Computed values

| formula | symmetry | system | theory | ħω_p (Drude) [eV] |
|---|---|---|---|---|
| PbTh2N2 | I4/mmm | wavelength: 633, thickness: 10 | r2SCAN, from the optical spectrum | 4.16 |
| RhMgSb | F-43m | - | r2SCAN, from the optical spectrum | 6.67 |
| SnGaBa | P3m1 | - | r2SCAN+rVV10, from the optical spectrum | 3.29 |
| Nb2Ba3O7 | I4/mmm | wavelength: 633, thickness: 200 | PBEsol, from the optical spectrum | 3.40 |
| Pb2Cd2Ba | I4/mmm | - | r2SCAN, from the optical spectrum | 3.72 |
| Tl3Sr | Pm-3m | - | r2SCAN, from the optical spectrum | 7.14 |
| NbLiSi2 | I4/mmm | wavelength: 633, thickness: 10 | r2SCAN, from the optical spectrum | 3.82 |
| ZrBaSe2 | P4/mmm | - | r2SCAN, from the optical spectrum | 1.91 |
| Nb2KO5 | I41/amd | - | r2SCAN, from the optical spectrum | 3.11 |
| InNa7S3 | P-3m1 | - | r2SCAN+rVV10, from the optical spectrum | 2.06 |
| Nb4BaO6 | P4/mmm | - | r2SCAN, from the optical spectrum | 3.29 |
| Pt3OsZr2Sc2 | Pn-3m | - | r2SCAN, from the optical spectrum | 5.18 |